formula  space group  system  theory  remark  result
Ti5MnRh4  P4/mmm, No. 123  (101) face, 5.8 Å thick film  GGA-PBEsol  -  work function 3.91 eV
CaMn4Al8  I4/mmm, No. 139  -  SG4  not the ground state; doubtful  DOS within ~0.4 eV of E_F 0.749 states/eV per atom
In3Te  Pnma, No. 62  -  PET-OMat-S (machine-learned potential)  -  E_form -0.15 eV per atom
Hf3IrAu2Al3  P31m, No. 157  neutral V_Au, pure-element reservoirs, 27-atom supercell  HSE  doubtful: it includes the strain energy of another functional's geometry  ΔE_f 3.12 eV
Ca2RhAl3  R-3m, No. 166  Ta_Ca, 1 out of 8  optB86b-vdW  -  DOS within ~0.4 eV of E_F 0.574 states/eV per atom
Y2ScZn  P4mm, No. 99  (110) face, 4.8 Å thick film  HSE  -  theoretical E_g 0.00 eV
MgTiZn2  Fm-3m, No. 225  (110) face, 6.7 Å thick film  GGA-PBEsol  -  work function 4.45 eV
Hf3ZrO  Pm-3m, No. 221  N_O, 1 out of 8  r2SCAN+D3(BJ)-ATM  -  DOS within ~0.4 eV of E_F 0.683 states/eV per atom
Sc2S3  Fddd, No. 70  (100) face, 3.7 Å thick film  GGA-PBEsol  -  surface energy γ 0.90 J/m²
Ba4Mo2S7O  C2/m  -  SOGGA  doubtful: it includes the strain energy of another functional's geometry  E_mix (ref. Ba2MoO4 and Ba2MoS4, both I4/mmm) -8.483 meV/atom
ordered ZnS0.2Se0.6Te0.2  P1, No. 1  neutral Te_Zn (next to 2 S, 1 Se and 1 Te), supercell of 30 atoms  r²SCAN  -  average outward relaxation of the first-neighbor shell around the defect 0.269 Å; largest displacement magnitude among host-lattice atoms 0.442 Å
Mg6S5Se  C2/m, No. 12  (010) face, 5.5 Å thick film  SCAN+rVV10  -  EA 3.70 eV